First-principles data

Compound; Symmetry; Method; Result
La4IrAsSe2; P2/m; r²SCAN+rVV10; "number of 5d electrons per lanthanum atom in filled states 2.0; La 5d-band center vs. E_F (occupied states) -2.98 eV; number of 4f electrons per lanthanum atom in filled states 0.2; La 4f-band center vs. E_F (occupied states) -2.43 eV; number of 5d electrons per iridium atom in filled states 8.0; Ir 5d-band center vs. E_F (occupied states) -2.70 eV"
IrZn13; C2/m; DFT-r2SCAN; "average Bader volume per Ir atom 19.6 Å3; average Bader volume per Zn atom 13.9 Å3"
La2Fe5C4; Fmmm; DFT-r2SCAN; "shortest Fe–C distance 1.96 angstrom; shortest La–C distance 2.75 angstrom"
KNaCuP2O7; P21/c; DFT-r2SCAN; "E_hull 0.0 meV/atom; atomisation energy per atom 4.90 eV per atom; mass per unit volume 3.02 g/cm^3"
Au6SiBi2; Fm-3m; DFT-r2SCAN; "number of 6p electrons per bismuth atom in filled states 3.1; Bi 6p-band center vs. E_F (occupied states) -3.63 eV"
LaAgZnGa2; I-4m2; DFT-r2SCAN; resistivity × MFP, worst axis 15.8 ×10⁻¹⁶ Ω m²
FeNi2Al4; R-3m; DFT-r2SCAN; "L* (CIELAB colour) 77; CIELAB red-green coordinate a* 0.00; color parameter b* 13; chroma (C*_ab) 13"
monoclinic LiV2(PO4)3; -; r²SCAN+U; elastic stiffness C46 -6.0 GPa